1. Bi3GaS3Te2Se in Pm: vdW-DF3-opt2 (remark: doubtful: it includes the strain energy of another functional's geometry) enthalpy of mixing ΔH_mix from the Pm end members Bi3GaS3Te3 and Bi3GaS3Se3 0.172 meV atom⁻¹
2. monoclinic Bi3 Ga1 S3 Se2 Te1 in Pm: r²SCAN50 (remark: doubtful: it includes the strain energy of another functional's geometry) enthalpy of mixing ΔH_mix from the Pm end members Bi3GaS3Te3 and Bi3GaS3Se3 2.128 meV atom⁻¹